Simulation summary

According to r2SCAN+U+rVV10, TlHgVCl4 [P21/m] has an average Bader volume of Tl of 32.5 Å^3, an average Bader volume of Hg of 37.2 Å^3, an average Bader volume of V of 10.9 Å^3 and an average Bader volume of Cl of 32.2 Å^3.